Calculated properties

triclinic NiInF6 (P-1) | r2SCAN+U and HSE06 | static dielectric constant: 5.9
cubic Nb3Sb2Te5 (I-43m) | DFT-r2SCAN | static dielectric constant: 24.2
orthorhombic MnSO4 (Pnma) | r2SCAN+U and HSE06 | static dielectric constant: 9.6
orthorhombic Ca2MgP2 (Cmc21) | DFT-r2SCAN | static dielectric constant: 14.5
rhombohedral Ag3TaSe3S (R3m) | r2SCAN and r2SCAN+rVV10 | static dielectric constant: 5.4
tetragonal ordered Hg0.5Cd0.25Zn0.25S (I-42m) | DFT-r2SCAN | static dielectric constant: 15.3
rhombohedral Mn2FeTaO6 (R3) | r2SCAN+U and HSE06 | static dielectric constant: 25.7
tetragonal CaAu2F8 (I422) | DFT-r2SCAN | static dielectric constant: 4.7
cubic ordered CdTe0.875Se0.125 (F-43m) | r2SCAN and r2SCAN+rVV10 | static dielectric constant: 10.5
rhombohedral ordered Cd0.8Zn0.2Se (R3m) | r2SCAN and r2SCAN+rVV10 | static dielectric constant: 9.9
monoclinic Bi2P4O13 (C2/c) | DFT-r2SCAN | static dielectric constant: 13.5
monoclinic La2ScInO6 (P21/c) | DFT-r2SCAN | static dielectric constant: 26.6
triclinic CaLaMnSnO6 (P1) | r2SCAN+U and HSE06 | static dielectric constant: 19.8
monoclinic LaCuTeSe (P21/c) | r2SCAN and r2SCAN+rVV10 | static dielectric constant: 21.0
triclinic Sr2B2O5 (P-1) | DFT-r2SCAN | static dielectric constant: 7.0
rhombohedral ScGa(BO3)2 (R-3) | DFT-r2SCAN | static dielectric constant: 11.7